Simulation summary

[SevenNet-l3i5 (machine-learned potential)] Pd2Pt6In (space group No. 44), (100) plane strained biaxially by +1.5%: strain energy = 3.318 meV/atom, average in-plane normal stress (+ tensile, − compressive) = 2.120 GPa
[CAM-B3LYP] SC16 GaAs, [111] axis strained by -4.5%, remaining dimensions unchanged: strain energy = 22.63 meV/atom, axial stress under uniaxial loading (tensile positive) = -7.798 GPa
[PET-OMat-S (machine-learned potential)] MgV2O5 (space group Cmcm), -1.2% uniaxial strain along [001]: strain energy = 0.605 meV/atom, axial stress under uniaxial loading (tensile positive) = -1.196 GPa
[rigid-ion Morse (force field)] Mg4SnSiO8 (space group P3m1), -2% uniaxial strain along [1-100] (remark: doubtful: this method may have relaxed the cell to another structure than the given one): strain energy = -40.75 meV/atom, axial stress under uniaxial loading (tensile positive) = 2.185 GPa